{"formula": "C2/m β-Ga₂O₃ with 5.56% I-for-O substitution (3.2×10²¹ dopants per cm³)", "case": "periodic array of neutral dopants, site beside 3 Ga (1 of them tetrahedral), at the undoped r2SCAN lattice, no spin-orbit coupling", "xc": "LAK on r2SCAN geometries", "remark": "not checked against measurements; the valence band edge is ill-defined", "shift of the lowest VBM sublevel (doped − undoped) [eV]": -0.270, "weight of the lowest split VBM level in the spectral function [%]": 48, "dopant-induced energy shift of the second-lowest-lying state split from the valence-band edge [eV]": 1.019, "weight of the second-lowest split VBM level in the spectral function [%]": 27}